{"formula": "Hf3V2C3N2", "sg": "I4/mmm", "case": "on the lattice of Hf3Nb2C3N2", "xc": "r²SCAN", "elastic stiffness coefficient c33 [GPa]": 325.6, "elastic stiffness coefficient c44 [GPa]": 140.3, "ν (Hill average)": 0.192, "vL (polycrystal) [km s⁻¹]": 6.255, "transverse elastic wave velocity in the polycrystal [km s⁻¹]": 3.861, "Debye temperature (elastic) [K]": 558.9}
{"formula": "BaCaTe2", "sg": "P4/mmm", "xc": "LDA", "elastic stiffness coefficient c33 [GPa]": 94.65, "elastic stiffness coefficient c44 [GPa]": 13.46, "ν (Hill average)": 0.264, "vL (polycrystal) [km s⁻¹]": 3.678, "transverse elastic wave velocity in the polycrystal [km s⁻¹]": 2.083, "Debye temperature (elastic) [K]": 208.8}
{"formula": "AuC2GeMo4", "sg": "P-6m2", "xc": "r²SCAN", "elastic stiffness coefficient c33 [GPa]": 321.1, "elastic stiffness coefficient c44 [GPa]": 72.24, "ν (Hill average)": 0.349, "vL (polycrystal) [km s⁻¹]": 5.633, "transverse elastic wave velocity in the polycrystal [km s⁻¹]": 2.710, "Debye temperature (elastic) [K]": 379.7}
{"formula": "AuSc4Zr", "sg": "P4/mmm", "xc": "HSE06", "elastic stiffness coefficient c33 [GPa]": 113.2, "elastic stiffness coefficient c44 [GPa]": 54.08, "ν (Hill average)": 0.265, "vL (polycrystal) [km s⁻¹]": 4.637, "transverse elastic wave velocity in the polycrystal [km s⁻¹]": 2.623, "Debye temperature (elastic) [K]": 303.9}
{"formula": "La2GeBr2", "sg": "R-3m", "xc": "optB88-vdW", "elastic stiffness coefficient c33 [GPa]": 29.17, "elastic stiffness coefficient c44 [GPa]": 11.20, "ν (Hill average)": 0.254}
{"formula": "COSe", "sg": "R3m", "case": "on the lattice of COS", "xc": "rev-vdW-DF2", "elastic stiffness coefficient c33 [GPa]": 64.72, "elastic stiffness coefficient c44 [GPa]": 4.05, "ν (Hill average)": 0.273}
{"formula": "Hf2OZr2", "sg": "P4/mmm", "xc": "r²SCAN", "elastic stiffness coefficient c33 [GPa]": 215.7, "elastic stiffness coefficient c44 [GPa]": 96.79, "ν (Hill average)": 0.262, "vL (polycrystal) [km s⁻¹]": 4.950, "transverse elastic wave velocity in the polycrystal [km s⁻¹]": 2.811, "Debye temperature (elastic) [K]": 352.2}
{"formula": "PbSnTe2", "sg": "P4/mmm", "xc": "GAM", "elastic stiffness coefficient c33 [GPa]": 75.93, "elastic stiffness coefficient c44 [GPa]": 14.96, "ν (Hill average)": 0.220, "vL (polycrystal) [km s⁻¹]": 3.009, "transverse elastic wave velocity in the polycrystal [km s⁻¹]": 1.802, "Debye temperature (elastic) [K]": 177.2, "experiment": "Pb0.50Sn0.50Te (alloy, NaCl type, Fm-3m): Debye temperature 181.7 K (6.8e+19 carriers per cm³, from elastic constants)"}
{"formula": "As2Ba5OTe", "sg": "P4/mmm", "xc": "HSE06", "elastic stiffness coefficient c33 [GPa]": 62.27, "elastic stiffness coefficient c44 [GPa]": 16.74, "ν (Hill average)": 0.255, "vL (polycrystal) [km s⁻¹]": 3.589, "transverse elastic wave velocity in the polycrystal [km s⁻¹]": 2.060, "Debye temperature (elastic) [K]": 206.2}
{"formula": "AlBaFTe2", "sg": "P4/mmm", "case": "on the lattice of BaScTe2F", "xc": "r²SCAN", "elastic stiffness coefficient c33 [GPa]": 58.94, "elastic stiffness coefficient c44 [GPa]": 28.70, "ν (Hill average)": 0.207, "vL (polycrystal) [km s⁻¹]": 3.664, "transverse elastic wave velocity in the polycrystal [km s⁻¹]": 2.228, "Debye temperature (elastic) [K]": 239.9}
{"formula": "Ge3LaMg4", "sg": "P4/mmm", "xc": "HSE06", "remark": "doubtful", "elastic stiffness coefficient c33 [GPa]": 104.9}
{"formula": "CuNi7Sn8", "sg": "P-3m1", "xc": "PBEsol", "elastic stiffness coefficient c33 [GPa]": 204.4, "elastic stiffness coefficient c44 [GPa]": 84.47, "ν (Hill average)": 0.311, "vL (polycrystal) [km s⁻¹]": 4.733, "transverse elastic wave velocity in the polycrystal [km s⁻¹]": 2.479, "Debye temperature (elastic) [K]": 321.5}
{"formula": "Al4Ba2Ga3Ge", "sg": "P-4m2", "xc": "PBEsol", "elastic stiffness coefficient c33 [GPa]": 99.56, "elastic stiffness coefficient c44 [GPa]": 53.90, "ν (Hill average)": 0.212, "vL (polycrystal) [km s⁻¹]": 4.731, "transverse elastic wave velocity in the polycrystal [km s⁻¹]": 2.861, "Debye temperature (elastic) [K]": 335.5}
{"formula": "AgAuSc", "sg": "P4/mmm", "xc": "r²SCAN", "elastic stiffness coefficient c33 [GPa]": 207.3, "elastic stiffness coefficient c44 [GPa]": 53.73, "ν (Hill average)": 0.332}
{"formula": "strontium iodide", "sg": "R-3m", "xc": "rev-vdW-DF2", "elastic stiffness coefficient c33 [GPa]": 15.15, "elastic stiffness coefficient c44 [GPa]": 4.93, "ν (Hill average)": 0.287}
{"formula": "ScTi2B6", "sg": "P6/mmm", "xc": "HSE06", "elastic stiffness coefficient c33 [GPa]": 461.6, "elastic stiffness coefficient c44 [GPa]": 255.2, "ν (Hill average)": 0.105, "vL (polycrystal) [km s⁻¹]": 11.83, "transverse elastic wave velocity in the polycrystal [km s⁻¹]": 7.856, "Debye temperature (elastic) [K]": 1236}